{"compound": "TaNbCN", "space_group": "P3m1", "method": "PBEsol", "enthalpy of formation [eV/atom]": -0.38}
{"compound": "PbSnSTe", "space_group": "Pmmn", "method": "PBE", "enthalpy of formation [eV/atom]": -0.38}
{"compound": "As2S2Te", "space_group": "I41md", "method": "LDA", "remark": "doubtful: it includes the strain energy of another functional's geometry", "enthalpy of formation [eV/atom]": 0.01}
{"compound": "Zr8C3N5", "space_group": "C2/m", "system": "C2/m ordering, 46% unlike pairs", "method": "PET-OMat-S (machine-learned potential)", "enthalpy of formation [eV/atom]": -1.52}
{"compound": "Ta3WC4", "space_group": "Pmmm", "method": "PBEsol", "enthalpy of formation [eV/atom]": -0.47}
{"compound": "ordered SnS0.5Se1.5", "space_group": "P-3m1", "method": "PBE+D3(BJ)", "enthalpy of formation [eV/atom]": -0.19}
{"compound": "ordered Sn0.5Ge0.5Pb4", "space_group": "R3m", "method": "PBE", "enthalpy of formation [eV/atom]": 0.25}
{"compound": "K3BiCl6", "space_group": "Fm-3m", "method": "rSCAN", "remark": "doubtful: it includes the strain energy of another functional's geometry", "enthalpy of formation [eV/atom]": -1.72}
{"compound": "PbCdSe2", "space_group": "Pmn21", "method": "PET-MAD-S 1.6 (machine-learned potential)", "enthalpy of formation [eV/atom]": -0.63}
{"compound": "MnFe2PtNi8", "space_group": "P4mm", "method": "WC", "remark": "doubtful: it includes the strain energy of another functional's geometry", "enthalpy of formation [eV/atom]": -0.10}
{"compound": "epsilon-ditungsten carbide", "method": "revTPSS", "enthalpy of formation [eV/atom]": -0.07, "observed": "W2C (P-3m1): formation enthalpy -26.4 kJ/mol (298 K)"}
{"compound": "GaAs", "space_group": "P63/mmc", "method": "PBE", "enthalpy of formation [eV/atom]": -0.01, "observed": "GaAs (zincblende, F-43m): formation enthalpy -74 kJ/mol"}
{"compound": "10H-ZnS", "space_group": "P63mc", "method": "PET-OMat-S (machine-learned potential)", "enthalpy of formation [eV/atom]": -0.82, "observed": "ZnS (phase not stated): formation enthalpy -202.9 kJ/mol (298 K)"}
{"compound": "FePtNi", "space_group": "Imm2", "method": "WC", "remark": "doubtful: it includes the strain energy of another functional's geometry", "enthalpy of formation [eV/atom]": -0.16}
{"compound": "B1 hafnium carbide", "method": "PBEsol", "enthalpy of formation [eV/atom]": -1.00, "observed": "formation enthalpy -219 kJ/mol, or -1.13 eV/atom (NaCl type)"}
{"compound": "Pb2SiGe3", "space_group": "P3m1", "method": "PET-OMat-S (machine-learned potential)", "enthalpy of formation [eV/atom]": 0.24}